Computed values

With HISS+SOC, we obtain for HfCu4Zn [F-43m] (remark: without LO-TO splitting) a maximum zone-center phonon frequency (no LO-TO splitting) of 344 cm^-1.
Calculations on Sc2Te [I4/mmm] (+1.5% biaxial strain in the (001) plane) with r²SCAN yield a relative change in the (001) interplanar spacing of -1.158 %.